Simulation summary

r2SCAN+rVV10 predicts that Se5 Te1 W3 in Cmc2₁ has an E_form of -0.52 eV atom⁻¹.
PBEsol predicts that Bi1 Co3 Sn2 Ta1 Ti1 V1 in Cm has an E_form of -0.27 eV atom⁻¹.
r²SCAN predicts that Ta4HgBi2 in I4/mmm has an E_form of 0.01 eV atom⁻¹.
optB86b-vdW gives Bi1 Se6 Sn5 in P2₁/m an E_form of -0.41 eV atom⁻¹.
r2SCANh predicts that Ag1 B16 Bi8 O48 Sc7 in P1̄ has an E_form of -2.51 eV atom⁻¹.
r²SCAN predicts that Ga1 Hf2 Nb1 Os4 in P4/mmm has an E_form of -0.50 eV atom⁻¹.
r²SCAN gives LaAgO2 in R-3m an E_form of -2.38 eV atom⁻¹.
r²SCAN gives C7 Ta6 Yb2 in P3̄m1 an E_form of -0.61 eV atom⁻¹.